r²SCAN predicts that Ca2MnIr4P3 (No. 115) has a states at Fermi level with spin-orbit coupling of 0.35 per eV per atom and a cohesive energy with spin-orbit coupling of 5.18 eV/atom.